{"formula": "low-density non-crystalline InGaZnO4 (mass density 5.53 g/cm³)", "case": "In atom (bonded to 5 O at 2.08 to 2.14 Å), defect-free, melt-quenched sample 2", "xc": "HSE06 on r2SCAN geometries", "remark": "such values missed their lab check, which had only other elements; a learned potential made the glass", "C_Q(¹¹⁵In) [MHz]": -220}